{"compound": "CrTi₃MoN₅ (chromium titanium molybdenum nitride)", "space_group": "#107", "method": "AM05", "remark": "not the ground state", "density of electronic states g(E) within roughly 0.2 eV on either side of the Fermi level [states/eV per atom]": 0.445, "spin polarization near the Fermi level [%]": -3.23, "maximum spin magnetic moment on a single atom [μ_B]": 2.207}
{"compound": "simple cubic bismuth", "space_group": "#221", "method": "DFT-PBEsol", "density of electronic states g(E) within roughly 0.2 eV on either side of the Fermi level [states/eV per atom]": 0.550, "average electron speed at the Fermi level [10⁵ m/s]": 16.98}
{"compound": "ordered W₀.₅Mo₀.₅Se₃", "space_group": "#123", "method": "DFT (LDA)", "remark": "doubtful", "density of electronic states g(E) within roughly 0.2 eV on either side of the Fermi level [states/eV per atom]": 0.686}
{"compound": "CHfNNb", "space_group": "#160", "method": "DFT-PBEsol", "density of electronic states g(E) within roughly 0.2 eV on either side of the Fermi level [states/eV per atom]": 0.325, "average electron speed at the Fermi level [10⁵ m/s]": 6.804}
{"compound": "intermetallic TaCo₂", "space_group": "#227", "method": "DFT (LDA)", "density of electronic states g(E) within roughly 0.2 eV on either side of the Fermi level [states/eV per atom]": 1.489}
{"compound": "PbFe₂HfO₆ (lead iron hafnium oxide)", "space_group": "#155", "method": "WC", "remark": "not the ground state", "density of electronic states g(E) within roughly 0.2 eV on either side of the Fermi level [states/eV per atom]": 0.556, "spin polarization near the Fermi level [%]": -45.21, "maximum spin magnetic moment on a single atom [μ_B]": 3.228}
{"compound": "Sn2SSeTe2", "space_group": "P3m1", "system": "on the lattice of Pt2SSeTe2", "method": "rev-vdW-DF2", "density of electronic states g(E) within roughly 0.2 eV on either side of the Fermi level [states/eV per atom]": 0.426}
{"compound": "intermetallic Ni₂CuZn₃", "space_group": "#123", "method": "DFT-PBEsol", "density of electronic states g(E) within roughly 0.2 eV on either side of the Fermi level [states/eV per atom]": 0.353}
{"compound": "WTiGe₂ (tungsten titanium germanide)", "space_group": "#25", "system": "-1.5% uniaxial strain along [001]", "method": "WC", "density of electronic states g(E) within roughly 0.2 eV on either side of the Fermi level [states/eV per atom]": 0.427, "average electron speed at the Fermi level [10⁵ m/s]": 5.730}
{"compound": "NbVN₂ (niobium vanadium nitride)", "space_group": "#156", "system": "+1% biaxial strain in the (0001) plane, other dimensions held", "method": "AM05", "density of electronic states g(E) within roughly 0.2 eV on either side of the Fermi level [states/eV per atom]": 0.402}
{"compound": "fluorite-type PtGa2", "space_group": "Fm-3m", "system": "on the lattice of AuGa2", "method": "DFT-PBEsol", "density of electronic states g(E) within roughly 0.2 eV on either side of the Fermi level [states/eV per atom]": 0.455, "average electron speed at the Fermi level [10⁵ m/s]": 9.049}
{"compound": "Co2Ni", "space_group": "I4/mcm", "method": "SCAN", "density of electronic states g(E) within roughly 0.2 eV on either side of the Fermi level [states/eV per atom]": 0.971, "spin polarization near the Fermi level [%]": -72.65, "maximum spin magnetic moment on a single atom [μ_B]": 1.989}
{"compound": "ordered Hf₀.₅Zr₀.₅C", "space_group": "#123", "method": "r2SCAN+rVV10", "density of electronic states g(E) within roughly 0.2 eV on either side of the Fermi level [states/eV per atom]": 0.121}
{"compound": "ordered Hf₀.₄Ti₀.₆N", "space_group": "#12", "system": "+2.25% uniaxial strain along [001]", "method": "DFT-PBE", "density of electronic states g(E) within roughly 0.2 eV on either side of the Fermi level [states/eV per atom]": 0.407, "strain-induced change in total energy [meV atom⁻¹]": 5.629, "axial stress under uniaxial loading (tensile positive) [GPa]": 7.684}
{"compound": "intermetallic CoMg₂", "space_group": "#164", "system": "on the lattice of CoAl2", "method": "DFT-PBE", "density of electronic states g(E) within roughly 0.2 eV on either side of the Fermi level [states/eV per atom]": 0.672, "average electron speed at the Fermi level [10⁵ m/s]": 3.441, "spin polarization near the Fermi level [%]": -37.29, "maximum spin magnetic moment on a single atom [μ_B]": 0.962}
{"compound": "YZrTe₂ (yttrium zirconium telluride)", "space_group": "#166", "system": "at 6 GPa", "method": "DFT-PBE", "density of electronic states g(E) within roughly 0.2 eV on either side of the Fermi level [states/eV per atom]": 0.655, "average electron speed at the Fermi level [10⁵ m/s]": 5.487}
{"compound": "B₂MnP₂Rh", "space_group": "#6", "method": "DFT-PBE", "density of electronic states g(E) within roughly 0.2 eV on either side of the Fermi level [states/eV per atom]": 0.271, "spin polarization near the Fermi level [%]": 27.38, "maximum spin magnetic moment on a single atom [μ_B]": 1.897}
{"compound": "WZrSe3Te", "space_group": "P3m1", "system": "on the lattice of WMoSe3Te", "method": "rev-vdW-DF2", "density of electronic states g(E) within roughly 0.2 eV on either side of the Fermi level [states/eV per atom]": 0.380}
{"compound": "Ba₂NbSnSe₆ (barium niobium tin selenide)", "space_group": "#123", "method": "DFT-r2SCAN", "remark": "doubtful", "density of electronic states g(E) within roughly 0.2 eV on either side of the Fermi level [states/eV per atom]": 0.180}
{"compound": "intermetallic V₄Zn₅", "space_group": "#139", "method": "LDA (VWN)", "density of electronic states g(E) within roughly 0.2 eV on either side of the Fermi level [states/eV per atom]": 0.687}
{"compound": "MoSeTe", "system": "two-dimensional crystal, +3% biaxial strain in its plane", "method": "DFT-PBE", "remark": "doubtful", "density of electronic states g(E) within roughly 0.2 eV on either side of the Fermi level [states/eV per atom]": 0.236}
{"compound": "ScCrH₂ (scandium chromium hydride)", "space_group": "#47", "method": "DFT-PBE", "density of electronic states g(E) within roughly 0.2 eV on either side of the Fermi level [states/eV per atom]": 0.411, "average electron speed at the Fermi level [10⁵ m/s]": 3.305, "spin polarization near the Fermi level [%]": -14.11, "maximum spin magnetic moment on a single atom [μ_B]": 2.396}
{"compound": "ZrSnSe₄ (zirconium tin selenide)", "system": "two-dimensional crystal, +0.8% biaxial strain in its plane", "method": "DFT-r2SCAN", "density of electronic states g(E) within roughly 0.2 eV on either side of the Fermi level [states/eV per atom]": 0.146}
{"compound": "intermetallic MoRe", "space_group": "#65", "method": "DFT-r2SCAN", "density of electronic states g(E) within roughly 0.2 eV on either side of the Fermi level [states/eV per atom]": 0.840, "average electron speed at the Fermi level [10⁵ m/s]": 7.346}
{"compound": "CaFeCoP2", "space_group": "I-4m2", "system": "on the lattice of CaFeCoAs2", "method": "DFT-r2SCAN", "density of electronic states g(E) within roughly 0.2 eV on either side of the Fermi level [states/eV per atom]": 0.508}
{"compound": "gamma-nickel", "lab value": "shear modulus = 77 GPa, Young's modulus = 207 GPa (bulk), C11 = 247 GPa (cubic, single crystal, 298 K)", "method": "DFT-PBEsol", "density of electronic states g(E) within roughly 0.2 eV on either side of the Fermi level [states/eV per atom]": 1.631, "average electron speed at the Fermi level [10⁵ m/s]": 2.919, "spin polarization near the Fermi level [%]": -79.17, "Voigt–Reuss–Hill shear modulus [GPa]": 109.6, "Hill Young's modulus EH [GPa]": 283.8, "elastic stiffness coefficient c11 [GPa]": 321.7}
{"compound": "Ge₂HfSi₂Ti", "space_group": "#22", "system": "-1.2% biaxial strain in the (001) plane", "method": "DFT-PBEsol", "density of electronic states g(E) within roughly 0.2 eV on either side of the Fermi level [states/eV per atom]": 0.346, "strain-induced change in total energy [meV atom⁻¹]": 4.087, "mean in-plane stress σ∥ (positive = tensile) [GPa]": -3.702}
{"compound": "Hf2AlTiC4", "space_group": "Pmmm", "method": "LAK", "density of electronic states g(E) within roughly 0.2 eV on either side of the Fermi level [states/eV per atom]": 0.316}
{"compound": "TiNbC2", "space_group": "P4/mmm", "method": "DFT (LDA)", "density of electronic states g(E) within roughly 0.2 eV on either side of the Fermi level [states/eV per atom]": 0.313, "average electron speed at the Fermi level [10⁵ m/s]": 6.297}
{"compound": "C₂SiW", "space_group": "#160", "method": "PBE+SOC", "density of electronic states g(E) within roughly 0.2 eV on either side of the Fermi level [states/eV per atom]": 0.372, "average electron speed at the Fermi level [10⁵ m/s]": 3.371}
{"compound": "orthorhombic nickel monosilicide", "space_group": "#62", "system": "-2.4% biaxial strain in the (010) plane", "method": "DFT-PBEsol", "density of electronic states g(E) within roughly 0.2 eV on either side of the Fermi level [states/eV per atom]": 0.239, "mean in-plane stress σ∥ (positive = tensile) [GPa]": -4.042}
{"compound": "ordered HgS₀.₅Se₀.₅", "space_group": "#166", "system": "on the lattice of Pb2SSe", "method": "DFT-PBE", "density of electronic states g(E) within roughly 0.2 eV on either side of the Fermi level [states/eV per atom]": 0.627, "average electron speed at the Fermi level [10⁵ m/s]": 3.712}